Computed values

hybrid DFT (HSE06) predicts that V4Ba3O13 (C2/c, #15) has a net spin moment of 0.0 μB/atom.
r²SCAN+U predicts that Li4Ni3MnP4O16 (Pm, #6) has a net spin moment of 0.1 μB/atom.
r²SCAN+rVV10 gives MgRhBi (F-43m) a net spin moment of 0.0 μB/atom.
DFT (r2SCAN) gives Ga3ZnCa2 (P-6m2, #187) a net spin moment of 0.0 μB/atom.
DFT (r2SCAN) predicts that LaCu2Sb2 (P4/nmm) has a net spin moment of 0.0 μB/atom.
DFT (r2SCAN) predicts that GaBa3Ge3 (Imm2, #44) has a net spin moment of 0.0 μB/atom.
r²SCAN+rVV10 predicts that CdHgTe2 (R3m, #160) has a net spin moment of 0.0 μB/atom.
DFT (r2SCAN) gives PbAg3F6 (R-3, #148) a net spin moment of 0.0 μB/atom.
HSEsol predicts that Ge3Te4 (C2/m, #12) has a net spin moment of 0.0 μB/atom.
r²SCAN+U predicts that Ba2Cr2Ti4O13 (C2/m) has a net spin moment of 0.0 μB/atom.
DFT (r2SCAN) predicts that GeSeS (P21/c) has a net spin moment of 0.0 μB/atom.
DFT (r2SCAN) predicts that FeN (F-43m) has a net spin moment of 0.0 μB/atom.
r²SCANh predicts that Sr6ScGaB6O18 (R-3, #148) has a net spin moment of 0.0 μB/atom.
DFT (r2SCAN) gives spinel In5CuS8 a net spin moment of 0.0 μB/atom.
DFT (r2SCAN) gives InPd8Te2 (P4mm, #99) a net spin moment of 0.0 μB/atom.
DFT (r2SCAN) gives AuPd3Mg2 (Cmmm, #65) a net spin moment of 0.0 μB/atom.